Simulation summary

According to r2SCAN meta-GGA, PtCuAl$_{4}$ (C2/m) has a formation energy of -0.59 eV/atom.
At the HSE06 hybrid DFT level, the (11-20) surface of Ga3AlP2Sb2 (P3m1) (4.1 Å film) shows a calculated smallest direct gap of 2.322 eV.
At the DFT (PBEsol) level, a (100) film of MgLa2P2 (about 12 Å thick (on the ordered crystal's own axes), with Y for the outermost La) shows a density of states within about 0.2 eV of the Fermi level of 0.542 states/eV per atom.
According to r2SCAN+D3(BJ), Ga substituting for vanadium ($\mathrm{Ga_{V}}$) (next to 6 Se) in Hf$_{3}$V$_{2}$Se$_{9}$Te (P3m1) (substitution level 1/6) has a density of states within about 0.4 eV of the Fermi level of 0.256 states/eV per atom, a spin polarisation near the Fermi level of 65.49 %, a net spin moment of the cell of 4.492 μB and a largest spin moment on one atom of 1.513 μB.
At the r2SCAN+D3(BJ) level, a neutral Ga vacancy (site 1 of 2) in In2GaSe2S (P3m1) (36-atom cell, from the pure elements) shows a formation energy of 2.44 eV.
At the DFT (PBEsol) level, S substituting for As (site 5 of 6) in In7As6Sb (P1) (1 in 12) (remark: doubtful) shows a substitution energy of -0.20 eV.
According to WC, a (110)-oriented TaPt$_{8}$ surface (I4/mmm) (11.8 Å thick) (remark: doubtful: it includes the strain energy of another functional's geometry) has a surface energy of 2.21 J/m2.
At the HSE06 hybrid DFT level, Pb substituting for Sn ($\mathrm{Pb_{Sn}}$) (site 2 of 3) in Ca$_{2}$AgZn$_{3}$Sn$_{4}$ (C222) (substitution level 1/12) (remark: doubtful: it includes the strain energy of another functional's geometry) shows a substitution energy of 0.19 eV.
At the rVV10 level, Ge substituting for P ($\mathrm{Ge_{P}}$) in TiP$_{2}$O$_{6}$F$_{2}$ (P$\bar{3}$) (substitution level 1/6) (remark: doubtful: the moment doesn't fit the electron count, so bands are partly filled on this k-mesh) shows a net spin moment of the cell of 0.569 μB and a largest spin moment on one atom of 0.033 μB.
At the HSE06 hybrid DFT level, a neutral H interstitial ($\mathrm{H_{i}}$) in YSc$_{2}$InN (P4/mmm) (supercell size: 30 atoms) shows a density of states within about 0.4 eV of the Fermi level of 0.377 states/eV per atom.
At the MS-B86bl level, Nb$_{2}$Sn$_{4}$S$_{6}$Se$_{5}$Cl (Cm) (small pair separation) (remark: doubtful: the average over energy may be far from the value at the Fermi level itself, and can even change the other way) shows a density of states within about 0.4 eV of the Fermi level of 0.167 states/eV per atom.
At the r2SCAN+rVV10 level, the (001) surface of FeZn2 (Cmcm) (4.2 Å film) shows a spin polarisation near the Fermi level of -37.99 % and a largest spin moment on one atom of 3.074 μB.